orthorhombic AlVO4 (Cmcm)
functional: PET-MAD-S 1.6 (machine-learned potential)
lowest q = 0 optical phonon frequency ν_opt (minus sign if imaginary): 181.2 cm⁻¹